Computed values

We ran LDA (VWN) on ZrMoS3Te in P3m1 and found that its net magnetization is 0.0 μB per atom. We ran MS1 on TiAu3 in Pm-3m and found that its net magnetization is 0.5 μB per atom. When EuPdZnAl2 in Fmm2 is calculated with r2SCAN+SOC, the net magnetization is 1.4 μB per atom. We ran DFT-r2SCAN on TaWV2S8 in Pmm2 (under biaxial strain of +2.4% in the (010) plane, other dimensions fixed) and found that its net magnetization is 0.2 μB per atom. When Ir3WO8 in Immm is calculated with r2SCAN+D3(BJ)-ATM, the net magnetization is 0.1 μB per atom. We ran optB88-vdW on Fe4GaZn in P-1 and found that its net magnetization is 1.5 μB per atom. We ran TM on FeGe2 in I4/mcm (-0.8% uniaxial strain along [001]) and found that its net magnetization is 0.4 μB per atom. When FrRuF6 in R-3 is calculated with r2SCAN+rVV10, the net magnetization is 0.4 μB per atom. We ran DFT (LDA) on MnPtSe4 in P-1 and found that its net magnetization is 0.0 μB per atom. When FePtNi4 in P2/m is calculated with HISS, the net magnetization is 1.2 μB per atom. When Mn2As in P4/nmm is calculated with DFT-r2SCAN, the net magnetization is 2.5 μB per atom. When CrGa2O4 in P-3m1 is calculated with DFT-PBEsol, the net magnetization is 0.5 μB per atom.